DFT results

Task: estimate the PBE result for the (110) surface of HgTe (space group F-43m) (9.4 Å film).
Answer: ionization potential 4.99 eV
As measured, HgTe (F-43m) has an ionisation energy of 5.5 eV (photoelectric threshold).

Q: What does r2SCAN give for the (11-20) surface of GaAlO3 (space group R-3) (7.4 Å film)?
A: The ionization potential is 7.31 eV.